* HfNbS2Te2 (P2/m), two-dimensional structure, 2 layers: r²SCAN+D3(BJ) E_vac − E_F 4.82 eV
* Fe2PtPdNi2 (P4/mmm), (101) surface, 10.2 Å film: DFT (LDA) E_vac − E_F 4.72 eV
* Zr3Zn4In2 (C2/m), (010) slab, 6.6 Å film: DFT-HSE06 E_vac − E_F 4.45 eV
* CaMgAgGa (F-43m), (110) surface, 4.9 Å film: DFT-PBEsol E_vac − E_F 3.14 eV